When S-site B in wurtzite cadmium sulfide (in the growth that favours it most, with chemical potentials relative to the elements of -0.11 eV for B and -1.57 eV for S) is calculated with r2SCAN+rVV10 with HSE06 band edges (remark: not checked against measurements), the formation energy with Fermi level in mid gap is 3.64 eV.
We ran HSE06 on W in an interstitial position in sinoite (disilicon dinitride oxide) (with the pure elements as reservoirs) (remark: a lower state may be missing; a hybrid suits this metal reservoir poorly; not checked against measurements) and found that its formation energy with Fermi level in mid gap is 7.92 eV, its most stable charge with Fermi level in mid gap is 0.00 e, its formation energy with Fermi level at valence band top (charge +3) is 0.17 eV, its formation energy with Fermi level at valence band top (charge +2) is 1.61 eV, its formation energy with Fermi level at valence band top (charge +1) is 4.75 eV and its formation energy with Fermi level at valence band top (charge 0) is 7.92 eV.
When Mg-site Li in sellaite (magnesium fluoride) (with the pure elements as reservoirs) is calculated with r2SCAN with HSE06 band edges (remark: not checked against measurements), the formation energy with Fermi level in mid gap is 3.15 eV and the most stable charge with Fermi level in mid gap is -1 e.
We ran HSE06 on Li-site In in LiNbO3-type lithium tantalate (with the pure elements as reservoirs) (remark: not checked against measurements) and found that its formation energy with Fermi level in mid gap is 1.14 eV, its most stable charge with Fermi level in mid gap is 2 e and its formation energy with Fermi level at valence band top (charge +2) is -4.34 eV.
We ran HSE06 on Fe in an interstitial position in 4H-silicon carbide (space group P63mc) (with the pure elements as reservoirs) (remark: a lower state may be missing; a hybrid suits this metal reservoir poorly; not checked against measurements) and found that its formation energy with Fermi level in mid gap is 5.02 eV, its most stable charge with Fermi level in mid gap is 1 e, its formation energy with Fermi level at valence band top (charge +2) is 2.53 eV, its formation energy with Fermi level at valence band top (charge +1) is 3.45 eV, its formation energy with Fermi level at valence band top (charge 0) is 5.50 eV and its formation energy with Fermi level at valence band top (charge -1) is 8.08 eV.
We ran rev-vdW-DF2 with HSE06 band edges on Sn-site Ca in tetragonal zinc orthostannate (Zn2SnO4) (space group P4122) (with the pure elements as reservoirs) (remark: not checked against measurements) and found that its formation energy with Fermi level in mid gap is 0.88 eV and its most stable charge with Fermi level in mid gap is -1 e.
When Ta in an interstitial position in A-lanthanum oxide (with the pure elements as reservoirs) is calculated with HSE06 (remark: a lower state may be missing; an unsure finite-size correction; a hybrid suits this metal reservoir poorly; not checked against measurements), the formation energy with Fermi level in mid gap is 0.66 eV, the most stable charge with Fermi level in mid gap is 5 e and the formation energy with Fermi level at valence band top (charge +5) is -12.52 eV.
When Si-site Pd in α-silicon nitride (on the 6c site with 4 N neighbours at a mean 1.74 Å, with the pure elements as reservoirs) is calculated with rev-vdW-DF2 with HSE06 band edges (remark: not checked against measurements), the formation energy with Fermi level in mid gap is 7.38 eV and the most stable charge with Fermi level in mid gap is -1 e.
When Fe on Cu's site in Cu2O (space group Pn-3m) (with the pure elements as reservoirs) is calculated with rev-vdW-DF2 with HSE06 band edges (remark: not checked against measurements), the formation energy with Fermi level in mid gap is 0.59 eV and the most stable charge with Fermi level in mid gap is 0.00 e.
We ran HSE06 on B-site Be in cubic boron nitride (BN) (space group F-43m) (with the pure elements as reservoirs) (remark: not checked against measurements) and found that its formation energy with Fermi level in mid gap is 0.49 eV, its most stable charge with Fermi level in mid gap is -1 e, its formation energy with Fermi level at valence band top (charge 0) is 2.91 eV and its formation energy with Fermi level at valence band top (charge -1) is 3.38 eV.
We ran rev-vdW-DF2 with HSE06 band edges on Bi on Te's site in 2H-MoTe2 (space group P63/mmc) (with the pure elements as reservoirs) (remark: not checked against measurements) and found that its formation energy with Fermi level in mid gap is 1.17 eV and its most stable charge with Fermi level in mid gap is -1 e.
We ran rev-vdW-DF2 with HSE06 band edges on Al-site Cu in normal spinel magnesium aluminate (with the pure elements as reservoirs) (remark: not checked against measurements) and found that its formation energy with Fermi level in mid gap is 6.91 eV and its most stable charge with Fermi level in mid gap is -1 e.
When P-site Bi in ZB indium phosphide (with the pure elements as reservoirs) is calculated with rev-vdW-DF2 with HSE06 band edges (remark: not checked against measurements), the formation energy with Fermi level in mid gap is 1.28 eV and the most stable charge with Fermi level in mid gap is 0.00 e.
We ran rev-vdW-DF2 with HSE06 band edges on Ga-site B in ZB gallium arsenide (with the pure elements as reservoirs) (remark: not checked against measurements) and found that its formation energy with Fermi level in mid gap is 1.34 eV and its most stable charge with Fermi level in mid gap is 0.00 e.
When Sn-site Sc in alpha-tin monoxide (with the pure elements as reservoirs) is calculated with r2SCAN+rVV10 with HSE06 band edges (remark: an unsure finite-size correction; not checked against measurements), the formation energy with Fermi level in mid gap is -3.51 eV and the most stable charge with Fermi level in mid gap is 1 e.
We ran HSE06 on Ge-site Sb in orthorhombic germanium selenide (with the pure elements as reservoirs) (remark: not checked against measurements) and found that its formation energy with Fermi level in mid gap is 0.45 eV, its most stable charge with Fermi level in mid gap is 1 e, its formation energy with Fermi level at valence band top (charge +1) is -0.23 eV and its formation energy with Fermi level at valence band top (charge -1) is 1.97 eV.